DFT results

compound  symmetry  system  method  remark  energy per atom referenced to the Imm2-ordered phase with 30% unlike pairs [meV/atom]
Mo2As2P  Imm2  Imm2 order with 10% unlike pairs  DFT-HSE06  doubtful: it includes the strain energy of another functional's geometry  12.50